DFT results

At the r2SCAN+rVV10 level, Ta2Si(112) [I4/mcm] on top of Ta2O5(100) [C2/c] shows a closest atomic contact across the interface of 2.07 angstrom and an interfacial dipole shift of -0.461 eV.

According to r2SCAN+rVV10 with HSE06 band edges, a CdF2(110) [Fm-3m]/Cu2HgGeS4(110) [I-42m] heterostructure has a valence band offset of the film with respect to the substrate of -4.22 eV and a conduction band offset of the film with respect to the substrate of -0.0739 eV.

At the r2SCAN+rVV10 level, a stack of two LuBiTe3 monolayers shows a normal stiffness of 36.2 GPa/nm, a shear stiffness of 12.1 GPa/nm and an interlayer gap d_gap (nucleus to nucleus) of 3.26 angstrom.

According to DFT-r2SCAN, Al3Pb on amorphous HfO2 (remark: a learned potential made the glass; this method failed a lab check: effective work function on HfO₂) has a gate electrode EWF of 3.44 eV.

According to r2SCAN+rVV10, Pnma YF3(010) on F-43m AlP(110) has a work per unit area to separate the interface into two free surfaces of 0.767 J m⁻², a closest atomic contact across the interface of 1.73 angstrom and an interfacial dipole shift of -1.07 eV.

At the r2SCAN+rVV10 with HSE06 band edges level, a SnS2(0001) [P-3m1]/AlSb(110) [F-43m] heterostructure shows a valence band offset of the film with respect to the substrate of -1.56 eV and a conduction band offset of the film with respect to the substrate of -0.836 eV.

At the r2SCAN+rVV10 level, Ti3SiC2(0001) [P6_3/mmc] on top of Pt2B(0001) [P6_3/mmc], lattice match 3 shows a work per unit area to separate the interface into two free surfaces of 5.50 J m⁻², a closest atomic contact across the interface of 2.51 angstrom and a work function of the film minus that of the substrate of -0.587 eV.

According to r2SCAN+rVV10 with HSE06 band edges, a MgCl2/GeSe van der Waals heterostructure (remark: this method failed a lab check: barrier for holes) has a valence band offset of the bottom layer with respect to the top layer of 4.24 eV.

According to r2SCAN+rVV10, C(0001) [P6_3/mmc] on top of Sr3V2O8(0001) [R-3m] has a closest atomic contact across the interface of 3.01 angstrom and an interfacial dipole shift of 0.0698 eV.

At the r2SCAN+rVV10 level, Ccce AuSn4(010) on Pm-3m ZrRu(100) shows a work per unit area to separate the interface into two free surfaces of 3.03 J m⁻², a closest atomic contact across the interface of 2.75 angstrom and a work function of the film minus that of the substrate of 0.271 eV.

At the r2SCAN+rVV10 with HSE06 band edges level, P6/mmm NdGa2(0001) on Ama2 Sr2GeSe4(100) (remark: this method failed a lab check: a barrier's change between two metals on one substrate; 4f levels left out) shows an n-type SBH of 0.118 eV and a p-type SBH of 2.51 eV.

According to r2SCAN+rVV10, Ru(0001) [P6_3/mmc] on top of CdAs2(110) [I4_122], lattice match 2 (remark: this method failed a lab check: work of separation) has a work per unit area to separate the interface into two free surfaces of 2.81 J m⁻².

At the r2SCAN+rVV10 with HSE06 band edges level, a Cu2GeS3(010) [Cc]/BaNb2O6(010) [C222_1] heterostructure shows a valence band offset of the film with respect to the substrate of 3.65 eV and a conduction band offset of the film with respect to the substrate of 0.541 eV.

According to HSE06 + SOC, the In0.125Ga0.875Sb/In0.3125Ga0.6875As0.25Sb0.75 heterojunction grown on InP0.75Sb0.25(001) has a conduction band offset of the second layer with respect to the first layer of -0.276 eV, a valence band offset of the first layer with respect to the second layer of 0.0913 eV, a calculated energy gap of the first layer of 0.482 eV and a calculated energy gap of the second layer of 0.298 eV.

At the DFT-r2SCAN level, the monoclinic B3InO6(111) surface [C2] shows a surface energy γ of 0.59 J m⁻².

According to r2SCAN+rVV10 with HSE06 band edges, a RbErO2(10-14) [R-3m]/GeTe(11-20) [R3m] heterostructure (remark: 4f levels left out) has a valence band offset of the film with respect to the substrate of -2.19 eV.

According to r2SCAN+rVV10 with HSE06 band edges, a MgPSe3(0001) [R-3]/SnO2(101) [P4_2/mnm] heterostructure has a valence band offset of the film with respect to the substrate of 1.74 eV and a conduction band offset of the film with respect to the substrate of 1.89 eV.

According to r2SCAN with hybrid band edges, Y0.7Ti0.3O1.2N0.3 on top of GaN (remark: a learned potential made the glass) has a valence band offset (barrier for holes) of 0.101 eV.

According to r2SCAN+rVV10, TiSi(210) [Pnma] on top of Ta(100) [Im-3m] has a work per unit area to separate the interface into two free surfaces of 3.54 J m⁻², a closest atomic contact across the interface of 2.45 angstrom and a work function of the film minus that of the substrate of 0.498 eV.

At the DFT-r2SCAN level, tungsten in copper at 600 K shows a grain-boundary segregation free energy ΔG_seg of -0.350 eV, a solute segregation energy at the strongest trapping site of -0.516 eV and a ΔV per solute atom of 5.81 Å3.

At the r2SCAN+rVV10 level, Ba3MgNb2O9(01-11) [P-3m1] on top of SrTiO3(100) [Pm-3m] shows a work per unit area to separate the interface into two free surfaces of 2.74 J m⁻², a closest atomic contact across the interface of 1.86 angstrom and an interfacial dipole shift of -3.03 eV.

According to r2SCAN+rVV10 with HSE06 band edges, a WS2(0001) [P6_3/mmc]/Cu2WS4(001) [I-42m] heterostructure has a valence band offset of the film with respect to the substrate of 0.880 eV and a conduction band offset of the film with respect to the substrate of 0.0824 eV.

At the r2SCAN+rVV10 with HSE06 band edges level, a CaZn2P2(0001) [P-3m1]/GaAs(111)A [F-43m] heterostructure, lattice match 2 shows a valence band offset of the film with respect to the substrate of -0.150 eV and a conduction band offset of the film with respect to the substrate of 0.0409 eV.

At the a dielectric-dependent hybrid + SOC level, the β-AlIn0.25Ga0.75O3/β-In0.25Ga1.75O3 heterojunction grown on β-AlIn0.25Ga0.75O3(010) (remark: this method failed a lab check: barrier for holes) shows a valence band offset of the first layer with respect to the second layer of -0.0486 eV.

At the r2SCAN+rVV10 with HSE06 band edges level, Fm-3m Pd(110) on Fd-3m La2Hf2O7(110) (remark: this method failed a lab check: a barrier's change between two metals on one substrate) shows an n-type SBH of 2.83 eV and a p-type SBH of 3.08 eV.

According to r2SCAN+rVV10 with HSE06 band edges, a CdSe(100) [F-43m]/CdS(100) [F-43m] heterostructure, lattice match 2 has a valence band offset of the film with respect to the substrate of 0.568 eV and a conduction band offset of the film with respect to the substrate of -0.152 eV.

According to r2SCAN+rVV10, Ta5B6(010) [Cmmm] on top of BN(100) [F-43m] has a closest atomic contact across the interface of 1.48 angstrom.

According to r2SCAN+rVV10 with HSE06 band edges, a ZrNI/ZrNBr van der Waals heterostructure (remark: this method failed a lab check: barrier for holes) has a valence band offset of the bottom layer with respect to the top layer of -1.64 eV.

At the r2SCAN+rVV10 with HSE06 band edges level, Cmcm TlI(010) on Pm-3m LaAlO3(110) shows a valence band offset of the film with respect to the substrate of 1.93 eV and a conduction band offset of the film with respect to the substrate of -0.688 eV.

According to r2SCAN+rVV10, FeAl3Si2(001) [Pbcn] on top of KMgF3(100) [Pm-3m] (remark: this method failed a lab check: work of separation) has a work per unit area to separate the interface into two free surfaces of 0.624 J m⁻².

According to r2SCAN+rVV10 with HSE06 band edges, I-42d CuAlSe2(110) on Pnma LaGaO3(100) has a valence band offset of the film with respect to the substrate of 3.08 eV and a conduction band offset of the film with respect to the substrate of -0.110 eV.

At the r2SCAN+rVV10 level, MoTe2(0001) [P6_3/mmc] on top of AgI(110) [F-43m], lattice match 3 shows a work per unit area to separate the interface into two free surfaces of 0.151 J m⁻², a closest atomic contact across the interface of 2.90 angstrom and an interfacial dipole shift of -0.633 eV.